Calculated properties

* HfO₂ (Pca2₁, orthorhombic), silicon-silicon pair (Si_{Hf}–Si_{Hf}), charge +1, spin 1/2, about C1 symmetry: DFT-HSE06 (remark: a lower, rearranged state exists; the electron may be partly the host's own) total hafnium spin population -0.01 electrons, total oxygen spin population 1.03 electrons, total silicon spin population -0.02 electrons
* ordered Hf₀.₅Zr₀.₅O₂ (Pc, monoclinic), strontium-nitrogen pair (Sr_{Hf}–N_{O}), polar orthorhombic phase, Hf and Zr in alternate (001) planes, charge +2, spin 1/2, on the O site with 2 Hf and 1 Zr at a mean 2.11 Å, about C1 symmetry: r²SCAN on HSE06 geometries total hafnium spin population 0.01 electrons, total nitrogen spin population 0.55 electrons, total oxygen spin population 0.41 electrons, total strontium spin population 0.00 electrons, total zirconium spin population 0.03 electrons
* cubic Y₂O₃ (Ia3̄, cubic), vacancy-hafnium pair (V_{Y}–Hf_{Y}), charge -1, spin 1/2, on the Y site with 6 O at a mean 2.28 Å and the Y site with 6 O at a mean 2.28 Å, about C1 symmetry: DD-PBE0 on HSE06 geometries (remark: this charge is never the stable one) total hafnium spin population 0.00 electrons, total oxygen spin population 1.02 electrons, total yttrium spin population -0.02 electrons
* HfSiO₄ (I4₁/amd, tetragonal), antimony substitutional on hafnium, charge -2, spin 1/2, about D2d symmetry: PBEsol on HSE06 geometries (remark: this charge is never the stable one) total hafnium spin population 0.13 electrons, total oxygen spin population 0.43 electrons, total antimony spin population 0.39 electrons, total silicon spin population 0.04 electrons
* alpha-quartz SiO₂ (P3₂21, trigonal), phosphorus-hafnium pair (P_{Si}–Hf_{Si}), charge 0, spin 1/2, about C1 symmetry: r²SCAN on HSE06 geometries (remark: this charge is never the stable one) total hafnium spin population 0.00 electrons, total oxygen spin population 0.42 electrons, total phosphorus spin population 0.55 electrons, total silicon spin population 0.03 electrons